Simulation summary

MACE-MPA-0 (machine-learned potential) run on ZrTi₅N₆ (#12) (remark: without LO-TO splitting) finished: highest zone-center phonon frequency = 593 cm-1
PET-OMAD-S (machine-learned potential) run on VWC (Pmn21), (100) surface, 7.4 Å film finished: surface energy = 3.64 J/m2
PBEsol run on D019 Ti₃Sn(0001), thickness t = 7.0 Å finished: work function = 4.30 eV
PBEsol+D3(BJ) run on CuO (P42/mmc), (101) surface, 10.1 Å film finished: work function = 5.42 eV; vs experiment: CuO (tenorite, C2/c): work function 5.3 eV
PBEsol run on Cd₂ZnS₃(100) (#5), thickness t = 18.0 Å finished: surface energy = 0.45 J/m2
PET-OMat-S+D3(BJ) (machine-learned potential) run on palladium thiophosphate (#164) finished: formation energy = -0.36 eV/atom
PBE run on ditantalum silicide (#225), neutral Si-site vacancy (V_Si), 24-atom supercell finished: mean outward shift of the defect site's first shell of neighbours = -0.183 Å, largest shift of a host atom = 0.473 Å
LDA run on VMn7CN (P4/mmm) (remark: doubtful) finished: theoretical band gap = 0.00 eV